First-principles data

formula & system & theory & remark & E$_B$(Ta 4f7/2) (E$_F$ = 0, calibrated to one experimental line) [eV] & Ta 4f7/2 CLS relative to the substrate component [eV] \\
\hline
bare Ta(110) & surface Ta atom (bonded to 10 Ta, and to F and Mo of the adsorbate; 0.1 Å above the adsorbate-free surface's top heavy atom; one of 2 alike) beside reacted MoF6 (split into F4Mo (on Ta) and 2 × F (on Ta)), coverage 0.81 per nm² & PBEsol ΔSCF on r2SCAN+rVV10 geometries & its lab check passed, but had no case like this; other products may be lower & 22.09 & 0.53 \\